DFT results

crystal & space group & theory & result \\
\hline
Ti₂Hf₃As₃ & No. 193 & DFT (r2SCAN) & nearest-neighbour Ti–Ti distance 2.65 angstrom; shortest Hf–As bond length 2.67 angstrom \\
Sc₃Te₃Se & No. 214 & r2SCAN+rVV10 & shortest Sc–Se bond length 2.80 angstrom; shortest Sc–Te bond length 2.88 angstrom \\